First-principles data

crystal  space group  case  functional  result
CdN2Si  P-6m2  -  DFT-r2SCAN  density of states within about 0.2 eV of the Fermi level 0.411 states/eV per atom; mean Fermi velocity 3.971 10⁵ m/s
S2Te2TiW  -  ultrathin sheet  DFT-PBE  density of states within about 0.2 eV of the Fermi level 0.681 states/eV per atom